Computed values

Sn₂Ag₂ScY in P3m1 by r2SCAN → mean Bader charge (Y) 1.65 e, mean Bader charge (Sc) 1.54 e, mean Bader charge (Ag) -0.82 e, mean Bader charge (Sn) -0.77 e
PdY₂Si₃ in Imm2 by r2SCAN → field gradient Vzz (Pd) 10.8 ×10²¹ V/m², field gradient's asymmetry (Pd) 0.18, quadrupole coupling size (Pd) 173 MHz, highest NQR line (Pd) 51.5 MHz